DFT results

amorphous oxide with a metal composition of In:Ga:Zn = 1:3:6, 21 Ga atoms, quenched, defect-free, sample ID 2 by r²SCAN (remark: not checked against measurements; a learned potential made the glass) => initial-state Ga 1s core-level shift (CLS) from the mean binding energy of all Ga sites, averaged over the 16 with 4 O nearest neighbours -0.03 eV, initial-state Ga 1s core-level shift (CLS) from the mean binding energy of all Ga sites, averaged over the 5 with 5 O nearest neighbours 0.08 eV
amorphous InGaZnO4 of low density (5.53 g/cm³), In atom (neighbours O at 2.09, 2.10, 2.13, 2.19 and 2.21 Å; H at 2.23 Å; nearest metal Ga at 2.95 Å; 2.23 Å from the defect) at an O vacancy holding two H (charge +1; as two H on metals; the missing O was bonded to 2 In, 1 Ga and 1 Zn; nearest metals Ga at 1.7 Å, Zn at 2.0 Å, In at 2.6 Å, In at 2.9 Å and Ga at 3.1 Å) by r²SCAN (remark: a learned potential made the glass; the structure isn't a minimum in HSE06; this method's Ga and In couplings were 30 to 70% too small in two measured radicals; the isotropic part lacks core polarization; this form is never the stable one in HSE06) => Fermi contact term for ¹¹⁵In -37.7 MHz, ¹¹⁵In A-tensor principal value (smallest by absolute value) -25.9 MHz, middle eigenvalue of the In-115 hyperfine matrix (ordered by magnitude) -40.4 MHz, A_max(¹¹⁵In) (hyperfine principal value of largest magnitude) -46.8 MHz
O(2×2)/Ru(0001) surface with hcp-site O at 1/4 ML coverage, C atom (in C3H9AlN; bonded to 3 H and N; one of 3 alike) of reacted AlH3(NMe3) (split into C3H11AlN (on O and Ru) and H (on Ru)), surface coverage 0.99 nm⁻² by PBEsol ΔSCF on r²SCAN+rVV10 geometries (remark: not checked against measurements; other products may be lower; the hole is probably overscreened in this small cell) => core-level C 1s binding-energy shift (relative to C bonded to 3 H and N in gaseous AlH3(NMe3), after adding the adsorbate-free surface's work function) 0.31 eV
Be-doped rock-salt MgO (4 Be replacing Mg in 16 formula units), one quasi-random cell, (001) film clamped to the lattice of TiN, space group P1, pseudocubic axes a ≤ b by LDA (remark: the same calculation in r2SCAN+rVV10 missed its lab check; r2SCAN+rVV10 missed a lab check of how strain shifts anatase's soft mode) => frequency of the soft mode polarized along a 383 cm⁻¹, soft-mode wavenumber along b 383 cm⁻¹, soft-mode frequency along the c axis 503 cm⁻¹, soft-mode share of the a-axis lattice permittivity 0.10, fraction of the b-axis ionic permittivity due to the soft mode 0.14, relative weight of the soft mode in the phonon part of the permittivity (E ∥ c) 0.10
freestanding (110)-oriented tetragonal ZrO2 (P42/nmc) thin film with a thickness of 12 cation layers, Miller indices referred to a 3.6 × 3.6 × 5.2 Å cell, clean surface by one-shot HSE06 on r²SCAN+rVV10 orbitals and geometries (remark: this method missed its lab check; it may have no barrier to the lower form; only metastable; the k-mesh can miss a band edge) => ionisation potential from the bulk valence band maximum averaged over the two faces 8.77 eV
interstitial Sb impurity in hydrogenated silicon nitride dielectric (amorphous SiN:H, [H] = 20 at.%), q = -1, E_F = E_g/2 above the VBM, average of the lowest-energy sites of all cells by DD-PBE0 on r²SCAN geometries (remark: not checked against measurements; the glass is a bond-switching model; the guest binds to a flaw of the glass in some cells) => E_sol (ref. free Sb atom) -0.42 eV
amorphous In2O3, In atom (neighbours O at 2.08, 2.13, 2.17 and 2.24 Å; H at 1.89 Å; nearest metal In at 3.17 Å; 1.88 Å from the defect) at an O vacancy holding one H (charge +1; as H on metal; the missing O was bonded to 3 In; nearest metals In at 1.9 Å, In at 2.0 Å, In at 2.9 Å, In at 3.6 Å and In at 3.7 Å) by HSE06 on r²SCAN geometries (remark: such values missed their lab check, which had only other elements; a learned potential made the glass) => ¹¹⁵In NMR quadrupolar coupling parameter C_Q -68 MHz, η_Q 0.33
solid C8H24N4O4Si (SMILES CN(C)O[Si](ON(C)C)(ON(C)C)ON(C)C), 4 formula units per primitive cell of the P21/c molecular crystal by rev-vdW-DF2 (remark: this method missed its lab check on differences between like compounds; this functional's sublimation energies depend on the pseudopotentials) => static energy of sublimation ΔE_sub, phonons and molecular vibrations excluded 110.3 kJ/mol, enthalpy of sublimation at 298 K, estimated as the static sublimation energy minus 2RT 105.3 kJ/mol, energy required to separate the crystal into isolated molecules frozen at their crystal geometry 118.7 kJ/mol, negative of the intramolecular strain energy in the crystal -8.5 kJ/mol
surface reaction SiHF3_ads → SiHF2_ads + F_ads on NiSi(111), Ni/Si termination by harmonic transition-state theory on r²SCAN+rVV10//rev-vdW-DF2 (remark: the same calculation in rev-vdW-DF2 missed its lab check on barriers) => decadic logarithm of the forward rate coefficient in s⁻¹ at 200 °C 3.6, decadic logarithm of the forward rate coefficient in s⁻¹ at 300 °C 5.0, decadic logarithm of the forward rate coefficient in s⁻¹ at 400 °C 6.0, log10 of the reverse reaction rate per site in s⁻¹ at unit coverages and 300 °C -3.5, log10 of the reaction probability per gas-surface collision at 300 °C -7.9
Ba-alloyed SrTiO3 perovskite with 4 Ba on the Sr sublattice per 8 formula units, one quasi-random cell, (111) film at +2% biaxial strain, space group Cc, pseudocubic axes a ≤ b ≤ c by PBEsol (remark: the same calculation in PBEsol on the r2SCAN+rVV10 structure missed its lab check; for one orientation of the dopants) => optical dielectric constant ε_opt (E ∥ a) 5.76, relative permittivity at optical frequencies for E ∥ b 5.79, ε_∞ along c 5.79
a free-standing (110) film of 8 cation layers cut from polar orthorhombic (Pca21) HfO2, polar axis c, with 3 HCl taken up on each face per 36 Å² cell by r²SCAN+rVV10 (remark: not checked against measurements; some molecules are loosely bound and turn easily; sensitive to the arrangement of H) => average bond length in cation layer 1 from the surface with the higher vacuum level 2.209 Å, average bond length in cation layer 2 from the surface with the higher vacuum level 2.135 Å, average bond length in cation layer 3 from the surface with the higher vacuum level 2.129 Å, average bond length in cation layer 4 from the surface with the higher vacuum level 2.127 Å, average bond length in cation layer 5 from the surface with the higher vacuum level 2.127 Å, average bond length in cation layer 6 from the surface with the higher vacuum level 2.129 Å
the gas-phase dissociation ReO3Br⁻ → ReO2Br + O⁻ by ωB97M-V//ωB97X-D3(BJ) (remark: not checked against measurements) => dissociation energy D_0 6.36 eV
Te-doped Si (Fd-3m, 7.7×10²⁰ cm⁻³, 1.56 at.% substitutional Te), neutral dopants in a periodic supercell, undoped r2SCAN lattice parameters, without SOC by r²SCAN (remark: the same calculation in HSE06 missed its lab check) => rigid-band electron optical effective mass of the undoped host at equal carrier density 0.369 mₑ, unscreened intraband plasma energy ħω_p of the dopant-free host with the Fermi level rigidly shifted to the same electron density 2.41 eV
thermal Rh ALD on Rh(111) (Rh(acac)3 + H2O), doses: 10 Pa for 2 s then 100 Pa for 10 s, with 5 s purges, acac: acetylacetonate by a mean-field microkinetic model on optB88-vdW//rev-vdW-DF2 (worse than guessing on published processes) (remark: this model missed its lab check; the model has no sink for the precursor's carbon, so any that stays limits growth) => lowest deposition temperature within the ALD window, scanned from 50 to 400 °C 275 °C
wet-etch reaction in which aqueous HF2⁻ cleaves the Si-O bond of Si(OH)3-OPO(OH)2 (a molecular model of phosphosilicate glass), microsolvated by 3 extra waters, 1 mol/L etchant, associative route by ωB97M-V/C-PCM//B3LYP-D4 (remark: this method missed its lab check; the change with temperature is unreliable) => log10 of the Eyring rate constant per bond (s⁻¹) at 80 °C and 1 M etchant 7.3
OH-terminated amorphous SiO2 (restructured, HCl uptake of 5.5 molecules nm⁻²), reaction HCl(g) → HCl(surface, split or whole), in-plane supercell area: 1.45 nm2 by rev-vdW-DF2//r²SCAN+rVV10 (remark: not checked against measurements; a rebuilt layer, which a real surface needn't reach; one patch of a glass that a learned potential made) => mean ΔE_rxn from zero up to this coverage -0.41 eV, mean ΔE_rxn from 4.1 nm⁻² up to this coverage -0.24 eV
bare W(110), H2O adsorbed on a full inhibitor layer of 2,2,6,6-tetramethyl-3,5-heptanedione (enol) (bound by Hthd → C11H19O2* + ½ H2; 1.3 per nm²), 1.48 nm² cell by transition-state theory on rev-vdW-DF2//r²SCAN+rVV10 (remark: r2SCAN+rVV10 missed its lab check on layers' densities and losses) => activation energy of non-dissociative desorption at 250 °C (Arrhenius) 0.45 eV, base-10 logarithm of the rate constant for desorption of the intact molecule in s⁻¹ at 150 °C 10.2, base-10 logarithm of the rate constant for desorption of the intact molecule in s⁻¹ at 250 °C 11.3, base-10 logarithm of the rate constant for desorption of the intact molecule in s⁻¹ at 350 °C 12.0, base-10 logarithm of the rate constant for desorption of the intact molecule in s⁻¹ at 450 °C 12.4
bare copper(111), reaction HfCl4 → HfCl3* + Cl* at a full inhibitor layer of hexanethiol (bound by HexSH → C6H13S* + ½ H2; 6.1 per nm²), surface cell area 1.48 nm², p = 10 Pa by transition-state theory on r²SCAN+rVV10 (remark: not checked against measurements; an inhibitor lifts off the surface, over an unknown barrier; from a constrained structure, not a true saddle; includes a rearrangement of the surface; the inhibitors move aside, over an unknown barrier; the top may be a constrained point on the way into the layer; with estimated vibrations) => Arrhenius activation energy at 250 °C, relative to the adsorbed state 1.87 eV, log10 of the frequency factor for reaction of the adsorbed molecule in s⁻¹ at 250 °C 12.7, log10 of the forward rate constant from the adsorbed state (s⁻¹) at 250 °C -5.2, log10 of the forward turnover frequency in s⁻¹ at 250 °C, neglecting the reverse reaction -15.8
isolated neutral Na–I atom pair, lowest-energy state found, separate α and β spatial orbitals by scalar-relativistic r²SCAN => ⟨S**2⟩ at r = 1.8 Å 0.00, ⟨S**2⟩ at r = 2 Å 0.00, ⟨S**2⟩ at r = 2.2 Å 0.00
intermetallic RuAl (Pm-3m, #221), cobalt diffusing by the vacancy mechanism, on the Ru sublattice, in a pair with one Ru vacancy by r²SCAN => Q_B(Co, TS) from Bader charge analysis -1.11 e, m_Co at the TS 0.94 Bohr magnetons, relaxation volume ΔV_rel at the transition state -0.6 Å3, shortest Co-Al interatomic distance at the saddle point 2.55 Å, shortest Co-Ru interatomic distance at the saddle point 2.87 Å
gas-phase reaction TiCp2(NMe2)2 → TiCp2H(NMe2) + MeN=CH2 by transition-state theory on PBE0-D3(BJ) (remark: not checked against measurements) => log10[k∞(200 °C)/s⁻¹] -9.0, log10[k∞(300 °C)/s⁻¹] -5.2, log10[k∞(400 °C)/s⁻¹] -2.5
YNi4B (P6/mmm), r2SCAN structure by HSE06 + Boltzmann transport with a constant mean free path (remark: not checked against measurements) => orbital MR (B ⊥ I, Bλ = 100 T nm, three-axis average) 2.2 %, orbital MR (B ⊥ I, Bλ = 1000 T nm, three-axis average) 44 %, longitudinal Lorentz-force magnetoresistance Δρ/ρ_0 (three-axis mean, B × mean free path = 100 T nm) 1.1 %, longitudinal Lorentz-force magnetoresistance Δρ/ρ_0 (three-axis mean, B × mean free path = 1000 T nm) 22 %
PF3 adsorbate on the mixed molybdenum/nitrogen termination of beta-Mo2N(001) by rev-vdW-DF2 (remark: some starts fell apart, so it may be short-lived) => ΔZPE of adsorption 0.03 eV, net atoms-in-molecules (AIM) charge of the adsorbate -0.38 e, work function shift on adsorption at 1 adsorbate per 1.08 nm² 0.26 eV, highest adsorbate normal-mode frequency (harmonic approximation) 779 cm⁻¹
amorphous In-Ga-Zn oxide (In:Ga:Zn = 1:3:2), In atom (bonded to 5 O; 2.78 Å from the defect) at interstitial H (charge -1; as a hydroxyl; nearest metals Zn at 2.2 Å, Ga at 2.5 Å, Ga at 2.7 Å, In at 2.8 Å and Ga at 3.0 Å) by HSE06 on r²SCAN geometries (remark: such values missed their lab check, which had only other elements; a learned potential made the glass; it may ionize in a larger cell; metals trap two of the electrons, and in HSE06 such forms are almost never as stable as charge +1; includes a lasting rearrangement of the glass) => ¹¹⁵In NMR quadrupolar coupling parameter C_Q 206 MHz
Ir(111), with a quarter layer of O in fcc hollows (2×2), Cl atom (bonded to Si; one of 5 alike) of intact adsorbed Si2Cl6, coverage 0.98 per nm² by r²SCAN+rVV10 (remark: at best metastable, as a reacted form is lower) => internuclear distance of the chlorine-silicon bond 2.03 Å, z − z(top heavy atom of the adsorbate-free surface) 4.5 Å
rock-salt MgO with 2 Be for Mg in 16 formula units, one quasi-random cell, (001) film at -1% biaxial strain, space group P1, pseudocubic axes a ≤ b, single domain at 0 K and fixed strain by r²SCAN+rVV10 with PBEsol's Born charges and ε∞ (remark: this method missed its lab check; r2SCAN+rVV10 misses the rise in permittivity seen in real (Be,Mg)O films) => directionally averaged static relative permittivity ε_r 9.62, static dielectric constant ε_s normal to the film plane 10.2, static dielectric constant ε_0 in the a direction 8.89, static relative permittivity along the b axis 9.77, static permittivity parallel to the c axis 10.2
bare molybdenum(110), MoO2Cl2 adsorbed on a full inhibitor layer of aniline (bound by aniline → C6H6N* + ½ H2; 2.6 per nm²), less one molecule per cell,, 1.54 nm² periodic slab model by r²SCAN+rVV10 (remark: not checked against measurements) => non-dissociative adsorption energy (negative if bound) -5.66 eV
surface-hydroxylated α-Al2O3(0001) with bridge-bonded OH at an areal density of 15.3 nm⁻², band of the C-C stretch of CH bonded to two C and Hf (mixed with the bend of CH bonded to two C and Hf; the 4th highest in wavenumber of 4 such; one mode per cell) at the reacting site after the step O-H* + Hf(MeCp)2Me(OMe) → O-Hf(MeCp)2(OMe)* + CH4, slab model with a cell area of 1.4 nm² by PBEsol (remark: the product may have lower forms) => avg. bond length (stretching bonds) 1.416 Å
the gas-phase reaction HfH4 + HF → HfH3F + H2 by r²SCAN-D4//PBE0-D3(BJ) => reaction enthalpy at 298 K -257.5 kJ/mol
rock-salt MgO, C_O–Vac_O pair, lowest-energy state along the hop path by r²SCAN (remark: the supercell may bias an open shell's anisotropy; not checked against measurements) => minimum principal component of the elastic dipole tensor for q = 0 (positive = expansive) 7.8 eV, P_2 (q = 0), elastic dipole tensor eigenvalue with P_1 ≤ P_2 ≤ P_3 (positive for expansion) 8.2 eV, largest principal value of the elastic dipole tensor in charge state 0 (positive for lattice expansion) 14.3 eV
transition structure for formation of MoOCl3I and SiH2ClI via gas-phase ligand exchange of MoOCl4 with SiH2I2, via the spin-singlet route by ωB97X-D3(BJ) => breaking Mo–Cl bond length 2.72 Å, bond order (Mayer) of the Mo–Cl bond undergoing cleavage 0.46, breaking Si–I bond length 2.67 Å, bond order (Mayer) of the Si–I bond undergoing cleavage 0.67, bond-forming Mo···I distance 2.78 Å, Mo–I Mayer bond order (forming bond) 0.80
gas-phase DI process e⁻ + ClO3F → ClO2F⁺ (weakly associated fragments) + O + 2e⁻ by B2GP-PLYP-D3(BJ)//ωB97X-D3(BJ) (remark: not checked against measurements) => 0 K thermochemical threshold energy 14.30 eV